Calculated properties

An O atom (neighbours Ga at 1.85 Å (which has 4 O), Ga at 1.92 Å (5 O), Zn at 1.93 Å (4 O)) in InGaZnO4 in the amorphous phase (pristine, quenched model 4, 1 eV broadening, energies calibrated against the measured ZnO peak) was studied in LAK with a full core hole on r²SCAN geometries (remark: not checked against measurements; a learned potential made the glass), where its σ_peak (O K-edge absorption, 1st of 2 peaks) equals 1.14 Mb and its O K-edge XAS intensity at the top of peak 2 of 2 (as a cross section) equals 0.68 Mb.